First-principles data

1. SnMg2SiAs4 (No. 82): r2SCAN r2SCAN-BTE phonon thermal conductivity at 300 K, maximised over all directions 14.31 W m-1 K-1